Simulation summary

Within PBE, a sheet of VSe2 (+1.5% biaxial strain in its plane) (remark: not the ground state; doubtful) is found to have a DOS near E_F (about ±0.2 eV) of 0.481 states/eV per atom.
Ti₂InC MAX phase (at 12 GPa) was studied in PW91, where its DOS near E_F (about ±0.2 eV) equals 0.309 states/eV per atom.
Within PBEsol, orthorhombic Nb6 W1 in Fmmm (+2.4% uniaxial strain along [100]) is found to have a DOS near E_F (about ±0.2 eV) of 1.161 states/eV per atom, a ΔE vs. the undeformed cell of 5.373 meV atom⁻¹ and an axial stress under uniaxial loading (tensile positive) of 4.838 GPa.
Within PBE+rVV10L, hexagonal Se4 Ta1 V1 in P-6m2 is found to have a DOS near E_F (about ±0.2 eV) of 0.640 states/eV per atom, a spin polarisation near the Fermi level of -23.58 % and a maximum spin magnetic moment on a single atom of 0.853 μB.
Within PBEsol, rhombohedral Cu1 Fe1 Se2 in R-3m (started as R-3m) is found to have a DOS near E_F (about ±0.2 eV) of 0.699 states/eV per atom, an average Fermi velocity of 3.774 10⁵ m/s, a spin polarisation near the Fermi level of -23.07 % and a maximum spin magnetic moment on a single atom of 2.561 μB.
Within PBE, tetragonal Ni1 W2 in I4/mmm is found to have a DOS near E_F (about ±0.2 eV) of 1.336 states/eV per atom and an average Fermi velocity of 2.120 10⁵ m/s.
rhombohedral Ir1 Ru1 in R-3m was studied in LAK, where its DOS near E_F (about ±0.2 eV) equals 0.917 states/eV per atom and its average Fermi velocity equals 6.914 10⁵ m/s.
orthorhombic Au3 Sb2 Sn1 in Cmmm was studied in r²SCAN, where its DOS near E_F (about ±0.2 eV) equals 0.427 states/eV per atom.
Within PBE, hexagonal Ga1 Sn1 Zr6 in P-6m2 (-3% biaxial strain in the (0001) plane) (remark: doubtful: the average over energy may be far from the value at the Fermi level itself, and can even change the other way) is found to have a DOS near E_F (about ±0.2 eV) of 0.629 states/eV per atom.
Within LDA, monoclinic Mg4 Pd1 Zn1 in C2/m (+1% uniaxial strain along [010], other dimensions held) is found to have a DOS near E_F (about ±0.2 eV) of 0.283 states/eV per atom.
tetragonal Cu3 Pd3 Sb2 in I-4m2 was studied in PBEsol, where its DOS near E_F (about ±0.2 eV) equals 0.508 states/eV per atom.
Within PBEsol, Mo is found to have a DOS near E_F (about ±0.2 eV) of 0.621 states/eV per atom, an average Fermi velocity of 7.930 10⁵ m/s, a modulus of rigidity (Hill average) of 127.6 GPa, a Hill-averaged Young's modulus of 331.9 GPa, a c11 of 491.5 GPa and a c12 of 171.2 GPa. Measurements on it find a shear modulus of 122.9 GPa (300 K, Hill average from single-crystal stiffnesses), a Young's modulus of 325 GPa (293 K), a C11 of 463.7 GPa (single crystal, 273 K) and a C12 of 176 GPa (single crystal, 293 K, ultrasonic).